Computed values

1T-Ta2CS2 / GGA-PBEsol / ρ(300 K): 45.1 uOhm cm
NdCu2Ge2 (space group I4/mmm, No. 139) / GGA-PBEsol / ρ(300 K): 11.9 uOhm cm